First-principles data

## W(110) (clean surface), MoCl5 adsorbed on a full inhibitor layer of 3-hexyne (bound by hexyne → C6H9* + ½ H2; 3.4 per nm²), surface cell area 1.48 nm²
r2SCAN+rVV10 results
remark: the adsorbed precursor is ionized, so this holds only at about one per cell
shortest distance from the molecule's Cl to an inhibitor's H: 2.76 Å
height of the precursor Mo atom above the topmost heavy atom of the undisturbed layer: 2.7 Å
sum of the Bader net atomic charges over the adsorbed molecule: -0.69 e

## methylated amorphous SiO2 with 2.8 Si-CH3/nm² and 1.4 OH/nm² (model of SiOCH), MoCl5 adsorbed on a full inhibitor layer of butylphosphonic acid (bound by BuPO3H2 + OH* → PC4H10O3* + H2O; 0.7 per nm²), surface cell area 1.45 nm²
r2SCAN+rVV10 results
remark: one patch of a glass that a learned potential made; the slab may have a lower form
shortest distance from the molecule's Cl to an inhibitor's H: 2.16 Å
shortest distance from the molecule's Mo to an inhibitor's O: 2.08 Å
height of the precursor Mo atom above the topmost heavy atom of the undisturbed layer: 1.6 Å
sum of the Bader net atomic charges over the adsorbed molecule: -0.14 e

## OH-terminated amorphous Al2O3 (7.2 OH nm⁻²), WCl5 adsorbed on a full inhibitor layer of aniline (bound by aniline + OH* → C6H6N* + H2O; 4.5 per nm²), surface cell area 1.11 nm²
r2SCAN+rVV10 results
remark: one patch of a glass that a learned potential made; the slab has a lower form
shortest distance from the molecule's Cl to an inhibitor's H: 2.82 Å
height of the precursor W atom above the topmost heavy atom of the undisturbed layer: 3.0 Å
sum of the Bader net atomic charges over the adsorbed molecule: -0.18 e